Eliashberg theory (on r²SCAN's linear response, with PBEsol's spin-orbit correction) run on LaAg2Sb2 [Cmcm] finished: product of λ and the phonons' mean square energy in r2SCAN, with any correction for spin-orbit coupling = 53 meV², logarithmic mean energy of the phonons that couple in r2SCAN, with any correction for spin-orbit coupling = 7.4 meV
r²SCAN run on Pd6Ag2P [Fm-3m] finished: product of λ and the phonons' mean square energy in r2SCAN, with any correction for spin-orbit coupling = 62 meV², logarithmic mean energy of the phonons that couple in r2SCAN, with any correction for spin-orbit coupling = 10.5 meV
r²SCAN run on Li4BaPd2 [P42/mnm] finished: product of λ and the phonons' mean square energy in r2SCAN, with any correction for spin-orbit coupling = 136 meV², logarithmic mean energy of the phonons that couple in r2SCAN, with any correction for spin-orbit coupling = 12.4 meV
r²SCAN run on Sc2O [I41/amd] finished: product of λ and the phonons' mean square energy in r2SCAN, with any correction for spin-orbit coupling = 293 meV², logarithmic mean energy of the phonons that couple in r2SCAN, with any correction for spin-orbit coupling = 27.0 meV, thermodynamic critical field at 0 K = 0 mT
r²SCAN run on Ho3N2 [P-3m1] finished: product of λ and the phonons' mean square energy in r2SCAN, with any correction for spin-orbit coupling = 274 meV², logarithmic mean energy of the phonons that couple = 23.8 meV
r²SCAN run on zirconium carbosulfide MAX phase finished: product of λ and the phonons' mean square energy in r2SCAN, with any correction for spin-orbit coupling = 241 meV², logarithmic mean energy of the phonons that couple in r2SCAN, with any correction for spin-orbit coupling = 30.5 meV, depairing current density without defects = 0.00 MA/cm²
r²SCAN run on Zr2Nb2C3 [C2/m] finished: product of λ and the phonons' mean square energy in r2SCAN, with any correction for spin-orbit coupling = 633 meV², logarithmic mean energy of the phonons that couple in r2SCAN, with any correction for spin-orbit coupling = 33.3 meV
r²SCAN run on Ti3Al (trititanium aluminide) [P63/mmc] finished: product of λ and the phonons' mean square energy in r2SCAN, with any correction for spin-orbit coupling = 144 meV², logarithmic mean energy of the phonons that couple in r2SCAN, with any correction for spin-orbit coupling = 22.8 meV